Simulation summary

| Formula | Symmetry | Case | Theory | Formation energy [eV atom⁻¹] | experimental value |
|---|---|---|---|---|---|
| Zr5VC3 | C2/m | - | r2SCAN meta-GGA | -0.57 | - |
| niobium hemicarbide (Nb₂C) | Pnnm, #58 | treated as non-magnetic | r2SCAN meta-GGA | -0.58 | Nb2C (phase not stated): formation enthalpy = -45.4 kcal/mol (298 K) |